| crystal | symmetry | method | result |
|---|---|---|---|
| L12 LuGa3 | - | r²SCAN | rigidity modulus 42 GPa; E 108 GPa |
| Y5Hf3N8 | R-3m | the RPA on formation and cohesion (on r2SCAN's orbitals) | formation energy in the random phase approximation -1.89 eV atom⁻¹; cohesive energy E_coh from ACFDT-RPA 6.80 eV atom⁻¹ |
| CsLaCdSe3 | Cmcm | DD-r2SCANH with spin-orbit coupling | calculated band-gap energy 3.60 eV |
| ZrO2 (110) (Pca21)/Cs2SnCl6 (110) (Fm-3m) | - | r2SCAN+rVV10 | work per unit area to separate the interface into two free surfaces 0.379 J/m2; smallest cross-interface atomic separation 2.65 angstrom; interfacial dipole -0.310 eV |